Calculated properties

Formula	Case	Method	Remark	Outward displacement of the Al atom [Å]	Number of the Al atom's remaining bonds to the surface
F-terminated α-Al2O3(0001) (10.2 F/nm²)	top Al atom (originally bonded to 3 F and 3 O) carrying 1 acac (the surface has 1 F fewer), after surface restructuring, in a cell of 1.37 nm²	r2SCAN+rVV10	the surface has many rebuilt forms, and lower ones may exist	-0.01	5